* MoSi2 [I4/mmm, No. 139], self-supporting film (orientation (101), thickness 0.59 nm), 6-atomic-layer slab, both surfaces Si-terminated, unrelaxed spacing of 0.99 Å to the subsurface Mo layer, T = 300 K, transport along [1-1-1]: PBEsol + non-self-consistent spin-orbit coupling on rescaled r2SCAN geometries (remark: not checked against measurements) ballistic Landauer conductance per width 4.51 G₀/nm, area-specific ballistic conductance G_bal/A 0.591 ×10¹⁵ S/m², ballistic conductance per unit area relative to bulk 3.81, fraction of bulk conductivity at the same constant scattering time 2.29
* Ag [Fm-3m, No. 225], self-supporting film (orientation (111), thickness 1.42 nm), at 300 K, for charge transport in the [10-1] direction in a slab of 6 atomic planes: RPBE on rescaled r2SCAN geometries (remark: not checked against measurements) ballistic electrical conductance per unit width with a rigid -0.2 eV shift of the Fermi level 15.8 G₀/nm, ballistic electrical conductance per unit width with a rigid -0.1 eV shift of the Fermi level 16.2 G₀/nm, ballistic electrical conductance per unit width with a rigid +0.1 eV shift of the Fermi level 16.5 G₀/nm, ballistic electrical conductance per unit width with a rigid +0.2 eV shift of the Fermi level 16.5 G₀/nm
* Ru2Si [Pnma, No. 62], self-supporting film (orientation (010), thickness 0.4 nm), at 300 K, for charge transport in the [001] direction in a slab of 2 atomic planes: PBEsol + non-self-consistent spin-orbit coupling on rescaled r2SCAN geometries (remark: not checked against measurements; very sensitive to the Fermi level) ballistic electrical conductance per unit width with a rigid -0.2 eV shift of the Fermi level 2.99 G₀/nm, ballistic electrical conductance per unit width with a rigid -0.1 eV shift of the Fermi level 2.24 G₀/nm, ballistic electrical conductance per unit width with a rigid +0.1 eV shift of the Fermi level 2.88 G₀/nm, ballistic electrical conductance per unit width with a rigid +0.2 eV shift of the Fermi level 3.83 G₀/nm
* WSi2 [I4/mmm, No. 139], self-supporting film (orientation (110), thickness 0.68 nm), slab of 3 atomic layers, ordered O adlayer (5.6 atoms/nm²) on the top surface, 300 K, transport along [1-1-1]: r²SCAN (remark: not checked against measurements) ballistic Landauer conductance per width 5.85 G₀/nm, area-specific ballistic conductance G_bal/A 0.665 ×10¹⁵ S/m², ballistic conductance per unit area relative to bulk 4.36, fraction of bulk conductivity at the same constant scattering time 2.08, G_bal/G_bal,clean along the same crystal direction 0.825
* ZrN [Fm-3m, No. 225], self-supporting film (orientation (111), thickness 1.72 nm), 13 atomic layers, Zr-terminated on both sides, T = 300 K, transport along [10-1]: RPBE on rescaled r2SCAN geometries (remark: not checked against measurements; functionals differ widely on its moments) ballistic electrical conductance per unit width with a rigid -0.2 eV shift of the Fermi level 13.6 G₀/nm, ballistic electrical conductance per unit width with a rigid -0.1 eV shift of the Fermi level 13.3 G₀/nm, ballistic electrical conductance per unit width with a rigid +0.1 eV shift of the Fermi level 14.3 G₀/nm, ballistic electrical conductance per unit width with a rigid +0.2 eV shift of the Fermi level 15.0 G₀/nm
* NiAl [Pm-3m], free-standing 0.72 nm thick (100) film, 5 atomic layers, both faces Al-terminated, with 6.1 N atoms/nm² adsorbed in an ordered layer on the top face, 300 K, current along [010]: r²SCAN (remark: not checked against measurements) ballistic electrical conductance per unit width with a rigid -0.2 eV shift of the Fermi level 7.69 G₀/nm, ballistic electrical conductance per unit width with a rigid -0.1 eV shift of the Fermi level 7.11 G₀/nm, ballistic electrical conductance per unit width with a rigid +0.1 eV shift of the Fermi level 7.38 G₀/nm, ballistic electrical conductance per unit width with a rigid +0.2 eV shift of the Fermi level 7.37 G₀/nm
* IrSi [Pnma, No. 62], self-supporting film (orientation (001), thickness 0.63 nm), 8-atomic-layer slab, both surfaces Si-terminated, unrelaxed spacing of 0.89 Å to the subsurface Ir layer, T = 300 K, transport along [010]: RPBE on rescaled r2SCAN geometries (remark: not checked against measurements) ballistic electrical conductance per unit width with a rigid -0.2 eV shift of the Fermi level 5.84 G₀/nm, ballistic electrical conductance per unit width with a rigid -0.1 eV shift of the Fermi level 3.66 G₀/nm, ballistic electrical conductance per unit width with a rigid +0.1 eV shift of the Fermi level 5.39 G₀/nm, ballistic electrical conductance per unit width with a rigid +0.2 eV shift of the Fermi level 5.74 G₀/nm
* Ir [Fm-3m], free-standing 0.68 nm thick (110) film, 5 atomic layers, 300 K, current along [1-10]: PBEsol + non-self-consistent spin-orbit coupling on rescaled r2SCAN geometries (remark: not checked against measurements; functionals differ widely on its moments) ballistic electrical conductance per unit width with a rigid -0.2 eV shift of the Fermi level 10.9 G₀/nm, ballistic electrical conductance per unit width with a rigid -0.1 eV shift of the Fermi level 11.9 G₀/nm, ballistic electrical conductance per unit width with a rigid +0.1 eV shift of the Fermi level 12.6 G₀/nm, ballistic electrical conductance per unit width with a rigid +0.2 eV shift of the Fermi level 12.6 G₀/nm
* Os [P63/mmc], free-standing 3.09 nm thick (10-10) film, 26 atomic layers, both faces Os-terminated and cut 0.79 Å above the next layer, 300 K, current along [0001]: PBEsol + non-self-consistent spin-orbit coupling on rescaled r2SCAN geometries (remark: not checked against measurements; functionals differ widely on its moments) ballistic Landauer conductance per width 36.2 G₀/nm, area-specific ballistic conductance G_bal/A 0.912 ×10¹⁵ S/m², ballistic conductance per unit area relative to bulk 0.654, fraction of bulk conductivity at the same constant scattering time 0.488
* Al3Sc [Pm-3m], free-standing 1.42 nm thick (111) film, 6 atomic layers, 300 K, current along [1-21]: r²SCAN (remark: not checked against measurements) ballistic Landauer conductance per width 6.63 G₀/nm, area-specific ballistic conductance G_bal/A 0.363 ×10¹⁵ S/m², ballistic conductance per unit area relative to bulk 0.646, fraction of bulk conductivity at the same constant scattering time 0.370
* PtAl [P213, No. 198], self-supporting film (orientation (100), thickness 0.49 nm), 4 atomic planes, Al/Pt-terminated top and bottom, each cut 0.92 Å above the next Al/Pt plane, 300 K, J ∥ lower-σ in-plane <100> axis: PBEsol on rescaled r2SCAN geometries (remark: not checked against measurements) ballistic Landauer conductance per width 4.11 G₀/nm, area-specific ballistic conductance G_bal/A 0.654 ×10¹⁵ S/m², ballistic conductance per unit area relative to bulk 3.13, fraction of bulk conductivity at the same constant scattering time 3.97
* MoP [P-6m2, No. 187], self-supporting film (orientation (0001), thickness 1.75 nm), 11-atomic-layer slab, Mo termination on both surfaces, ordered F overlayer adsorbed on the upper one at a coverage of 5.5 atoms/nm², 300 K, current ∥ [11-20]: r²SCAN (remark: not checked against measurements) ballistic electrical conductance per unit width with a rigid -0.2 eV shift of the Fermi level 12.3 G₀/nm, ballistic electrical conductance per unit width with a rigid -0.1 eV shift of the Fermi level 11.1 G₀/nm, ballistic electrical conductance per unit width with a rigid +0.1 eV shift of the Fermi level 12.0 G₀/nm, ballistic electrical conductance per unit width with a rigid +0.2 eV shift of the Fermi level 12.2 G₀/nm
* CuAl2 [I4/mcm, No. 140], self-supporting film (orientation (100), thickness 0.8 nm), 8 atomic planes, both surfaces truncated at the Al plane 1.09 Å above the next Al plane, ordered array of 3.5 F adatoms per nm² on the upper surface, current in the [001] direction at 300 K: PBEsol on rescaled r2SCAN geometries (remark: not checked against measurements) ballistic Landauer conductance per width 7.93 G₀/nm, area-specific ballistic conductance G_bal/A 0.767 ×10¹⁵ S/m², ballistic conductance per unit area relative to bulk 0.671, fraction of bulk conductivity at the same constant scattering time 0.536, G_bal/G_bal,clean along the same crystal direction 0.947
* PtSi [Pnma, No. 62], self-supporting film (orientation (100), thickness 0.56 nm), 8-atomic-layer slab, both surfaces Si-terminated, unrelaxed spacing of 0.96 Å to the subsurface Pt layer, T = 300 K, transport along [010]: RPBE on rescaled r2SCAN geometries (remark: not checked against measurements) ballistic Landauer conductance per width 5.64 G₀/nm, area-specific ballistic conductance G_bal/A 0.770 ×10¹⁵ S/m², ballistic conductance per unit area relative to bulk 1.81, fraction of bulk conductivity at the same constant scattering time 1.42
* Ru [P63/mmc, No. 194], self-supporting film (orientation (11-20), thickness 1.76 nm), at 300 K, for charge transport in the [1-100] direction in a slab of 13 atomic planes: PBEsol + non-self-consistent spin-orbit coupling on rescaled r2SCAN geometries (remark: not checked against measurements; functionals differ widely on its moments) ballistic electrical conductance per unit width with a rigid -0.2 eV shift of the Fermi level 14.6 G₀/nm, ballistic electrical conductance per unit width with a rigid -0.1 eV shift of the Fermi level 14.9 G₀/nm, ballistic electrical conductance per unit width with a rigid +0.1 eV shift of the Fermi level 17.0 G₀/nm, ballistic electrical conductance per unit width with a rigid +0.2 eV shift of the Fermi level 17.3 G₀/nm
* Cu [Fm-3m, No. 225], self-supporting film (orientation (100), thickness 0.72 nm), at 300 K, for charge transport in the [001] direction in a slab of 4 atomic planes: RPBE on rescaled r2SCAN geometries (remark: not checked against measurements) ballistic Landauer conductance per width 9.86 G₀/nm, area-specific ballistic conductance G_bal/A 1.04 ×10¹⁵ S/m², ballistic conductance per unit area relative to bulk 0.990, fraction of bulk conductivity at the same constant scattering time 0.919